{"compound": "CsTaOBr4", "space_group": "C2", "method": "DFT (r2SCAN)", "static dielectric constant κ": 6.7}
{"compound": "Zn5Se3STe", "space_group": "Cm", "system": "+1% biaxial strain in the (001) plane", "method": "DFT (r2SCAN)", "static dielectric constant κ": 9.8}
{"compound": "SnSc4O8", "space_group": "No. 12", "system": "at the lattice parameters of Sc4GeO8", "method": "DFT (PBEsol)", "static dielectric constant κ": 13.8}
{"compound": "Al4GaP4N", "space_group": "No. 1", "method": "DFT (PBEsol)", "static dielectric constant κ": 11.8}
{"compound": "ZnSrO2", "space_group": "No. 166", "method": "DFT (PBEsol)", "static dielectric constant κ": 6.9}
{"compound": "MgY2SnO6", "space_group": "R-3", "method": "DFT (PBEsol)", "static dielectric constant κ": 15.1}
{"compound": "K4H2ClBr", "space_group": "P2/m", "system": "at 6 GPa", "method": "DFT (PBEsol)", "static dielectric constant κ": 4.9}
{"compound": "cubic perovskite YbCsCl3", "system": "uniaxially strained by +0.8% along [110]", "method": "DFT (PBEsol)", "static dielectric constant κ": 9.4}
{"compound": "Mg3BeTe4", "space_group": "No. 215", "method": "DFT (r2SCAN)", "static dielectric constant κ": 7.8}
{"compound": "Ti3La4O12", "space_group": "No. 148", "system": "biaxially strained by +2.25% in the (0001) plane", "method": "DFT (PBEsol)", "static dielectric constant κ": 106.5}
{"compound": "orthorhombic perovskite NbKO3", "system": "biaxially strained by -1.6% in the (010) plane", "method": "DFT (PBEsol)", "static dielectric constant κ": 51.1, "lab value": "unstrained NbKO3 (Amm2): static permittivity 700 (293 K, approximate value)"}
{"compound": "In2K3I5", "space_group": "No. 12", "method": "DFT (PBEsol)", "static dielectric constant κ": 11.1}